LiBa3N in P63/mmc, point defect In_Li, 1 out of 6 by DFT (r2SCAN) → energy of substitution -1.16 eV
theta-Al2Cu in I4/mcm, point defect Au_Cu, 1 out of 8 by MACE-MPA-0 (machine-learned potential) → energy of substitution -0.16 eV
InScO3 in R3c, Ce substituting for In, 1 in 8 by PET-OMat-S (machine-learned potential) → energy of substitution -4.69 eV
C15 HfFe2 in Fd-3m, Mo substituting for Fe, 1 in 16 by rev-vdW-DF2 (remark: doubtful: it includes the strain energy of another functional's geometry) → energy of substitution 0.72 eV
Li2TaNbO6 in R3, point defect Mo_Ta, 1 out of 4 by DFT (PBEsol) → energy of substitution 3.77 eV
FePt2Co in P4/mmm, Mn substituting for Fe, 1 in 8 by SevenNet-l3i5 (machine-learned potential) → energy of substitution 0.33 eV
2H-MoTe2 in P63/mmc, Br substituting for Te, 1 in 16 by PET-OMat-S (machine-learned potential) (remark: doubtful: it includes the strain energy of another functional's geometry) → energy of substitution 0.66 eV
B1 AgCl, point defect Pb_Ag, 1 out of 16 by PBE+D3(BJ) (remark: doubtful: it includes the strain energy of another functional's geometry) → energy of substitution -0.04 eV